DFT results

| Compound | System | Theory | Remark | Result |
|---|---|---|---|---|
| aqueous conversion of [Cu(NH3)3(H2O)]⁺ (tetrahedral, singlet) to [Cu(NH3)3]⁺ (trigonal planar, singlet) | reaction balanced with liquid water | ωB97M-V/SMD//B3LYP-D4 with 12 explicit outer waters and a learned potential's vibrations | not checked against measurements; unsure by about 10 kJ/mol | standard Gibbs energy change at 25 °C 16.0 kJ/mol |
| the reaction MoO2I* → MoOI* + O* on Si-terminated Mo3Si(110) | - | r²SCAN+rVV10//rev-vdW-DF2 | this method puts whole depositions too far uphill | reaction energy (each species adsorbed separately) 0.27 eV |